Task: estimate the RPBE result for Al diffusion in bulk hcp Ru (remark: the same calculation in r2SCAN missed its lab check).
Answer: activation energy for migration of the Al–vacancy pair on Ru sites 1.97 eV